At the HSE06 level, PbF2 (space group P63mc) shows a formation energy per atom of -2.3 eV per atom. As measured, PbF2 (phase not stated) has a formation enthalpy of -677 kJ/mol (298.15 K).